Computed values

formula, symmetry, system, theory, result
monoclinic Nb5HfN6, "C2/m, monoclinic", +1.5% uniaxial strain along [100], SevenNet-0 (machine-learned potential), strain energy per atom 1.566 meV atom⁻¹; axial stress under uniaxial loading (tensile positive) 2.999 GPa
tetragonal TiSrO3, -, -3% biaxial strain in the (001) plane, MACE-MPA-0+D3(BJ) (machine-learned potential), strain energy per atom 21.96 meV atom⁻¹; mean in-plane stress (negative in compression) -10.10 GPa
monoclinic Sn9Si7, "Cm, monoclinic", +3.6% biaxial strain in the (001) plane, MACE-MPA-0+D3(BJ) (machine-learned potential), strain energy per atom 14.87 meV atom⁻¹; mean in-plane stress (negative in compression) 2.322 GPa
Hg2SeTe, P-4m2, -4.5% uniaxial strain along [001], Stillinger-Weber (force field), strain energy per atom 6.432 meV atom⁻¹; axial stress under uniaxial loading (tensile positive) -1.426 GPa
rutile-type ZrO2, -, +1% biaxial strain in the (001) plane, MACE-MPA-0+D3(BJ) (machine-learned potential), strain energy per atom 2.535 meV atom⁻¹; mean in-plane stress (negative in compression) 3.052 GPa
orthorhombic Mo5Ta3, "Pmmm, orthorhombic", "+3% biaxial strain in the (010) plane, other dimensions held", EAM (force field), strain energy per atom 45.51 meV atom⁻¹; mean in-plane stress (negative in compression) 13.76 GPa
Al2O3, R-3, +2% uniaxial strain along [0001], MACE-MPA-0+D3(BJ) (machine-learned potential), strain energy per atom 3.331 meV atom⁻¹; axial stress under uniaxial loading (tensile positive) 5.952 GPa
akimotoite (MgSiO3), R-3, -1% uniaxial strain along [0001], GGA-PBEsol, strain energy per atom 0.899 meV atom⁻¹; axial stress under uniaxial loading (tensile positive) -3.319 GPa